First-principles data

antipolar orthorhombic (Pbca) ZrO2 with Gd on 12.5% of the cation sites, Si on 6.25% of the cation sites and compensating vacancies on 3.12% of the O sites, stress-free, one quasi-random Zr26Gd4Si2O62 cell by DFT (PBEsol) (remark: not checked against measurements; the polar phase is strongly distorted) → energy relative to the polar orthorhombic Pca2_1 phase 2.0 meV per formula unit
P42/nmc ZrO2 containing 3.12% uncompensated V_O per O site, Zr32O62 supercell, cell shape and volume relaxed to zero stress by DFT (PBEsol) (remark: the same calculation in r2SCAN+rVV10 missed its lab check) → energy relative to the polar orthorhombic Pca2_1 phase 20.1 meV per formula unit
antipolar o-Hf0.5Zr0.5O2 (Pbca) doped with 12.5 cat.% V and with N on 6.25% of the anion sites, cell and ions relaxed to zero stress, single Hf14Zr14V4O60N4 SQS cell by HSE06 on r2SCAN+rVV10 geometries (remark: not checked against measurements) → energy relative to the polar orthorhombic Pca2_1 phase 44.4 meV per formula unit
antipolar orthorhombic (Pbca) HfO2 with Lu on 12.5% of the cation sites and Ta on 12.5% of the cation sites, stress-free, one quasi-random Hf24Lu4Ta4O64 cell by DFT-LDA (remark: not checked against measurements) → energy relative to the polar orthorhombic Pca2_1 phase -17.7 meV per formula unit